First-principles data

With DFT-LDA, we obtain for the polar Pca2₁ phase of HfO₂ with 3.12 cat.% Sr and 3.12 cat.% Mo (stress-free, one quasi-random Hf30SrMoO64 cell, uniform polarization reversal with the polar and spacer layers swapping roles) (remark: not checked against measurements) an energy of the polarization-reversed state with respect to the starting state, for a fixed dopant arrangement of 0.8 meV per formula unit and a half the switched polarization along c of 56.2 μC cm⁻².